DFT results

- short-circuited Mo(110)/ZrO₂(001)/Mo(110) capacitor with a polar Pca2_1 film, 8 cation planes thick, bcc Mo strained to fit the film, abrupt single-domain model, polarization counted from cubic fluorite, with 1/2 O added and 1/2 H added for each outermost cation at its top interface, polarized away from the top interface, at the interface that the polarization points away from: r²SCAN+rVV10 (remark: not checked against measurements) number of contacts from film Zr to electrode Mo, normalized by interface area 20.0 per nm², min. contact length (film Zr to electrode Mo) 3.10 Å, mean contact distance d(Zr_film–Mo_electrode) 3.53 Å
- short-circuited Mo(110)/Hf₀.₅Zr₀.₅O₂(001)/Mo(110) capacitor with a polar Pca2_1 film, 8 cation planes thick, ordered alloy, bcc Mo strained to fit the film, abrupt single-domain model, polarization counted from cubic fluorite, with Hf in place of all the outermost cations at its top interface, polarized away from the top interface, at the interface that the polarization points toward: r²SCAN+rVV10 (remark: not checked against measurements) number of contacts from film Zr to electrode Mo, normalized by interface area 13.9 per nm², min. contact length (film Zr to electrode Mo) 2.81 Å, mean contact distance d(Zr_film–Mo_electrode) 3.19 Å